Q: What does r²SCAN+rVV10 give for tetragonal BeSiSe$_3$ [I$\bar{4}$2d, #122]?
A: The magnetization M is 0.0 μ_B/atom.

When LuAlO3 (Pnma) is measured, the density is 8.4 g/cm³ (298 K, Ce-activated).
Task: estimate the DFT (r2SCAN) result for LuAlO3 [Imma] (no spin).
Answer: crystal density 8.37 g/cm³ and energy of cohesion 6.85 eV per atom

Q: What does DFT (r2SCAN) give for Dion–Jacobson phase CsSr$_2$Nb$_3$O$_{10}$?
A: The magnetization M is 0.0 μ_B/atom.

Q: What does DFT (r2SCAN) give for orthorhombic Dy$_3$Au$_4$Si$_4$ [Immm, #71]?
A: The V/N is 19 Å^3/atom.

Q: What does hybrid DFT (HSE06) give for cubic K$_2$SiH$_6$?
A: The theoretical minimum direct band gap is 3.57 eV.

Task: estimate the DD-RSH-CAM with spin-orbit coupling result for tetragonal Tl$_4$CdF$_6$ [I4/mmm, #139].
Answer: theoretical excess of the smallest direct bandgap over the fundamental bandgap at the DD-RSH-CAM level 0.50 eV

Q: What does r²SCAN+U give for KMnVO4 [Cmcm]?
A: The site magnetic moment (max.) is 4.11 μB, the μ_0M_s is 0.00 T and the min(E$_{non}$-FM) − E$_{FM}$ is -5 meV per magnetic atom.

Task: estimate the DFT (r2SCAN) result for orthorhombic MoRuB$_4$ [Pmmn, #59].
Answer: magnetization M 0.0 μ_B/atom

Q: What does DFT (PBEsol) give for Sr3CoN3 [P63/m]?
A: The crystal density is 4.78 g/cm³ and the density of states at the Fermi level is 0.56 per eV per atom.

Q: What does DFT (r2SCAN) give for hexagonal Sc$_2$Bi [P6$_3$/mmc, #194] (spin-unpolarized)?
A: The V/N is 24 Å^3/atom.

Task: estimate the r²SCAN+rVV10 result for rhombohedral Tl$_3$W$_2$Cl$_9$ [R3m, #160].
Answer: E$_{form}$ -1.1 eV per atom

Q: What does DFT (r2SCAN) give for rhombohedral LaCuO$_3$ [R$\bar{3}$c, #167]?
A: The crystal density is 7.24 g/cm³ and the energy of cohesion is 5.54 eV per atom.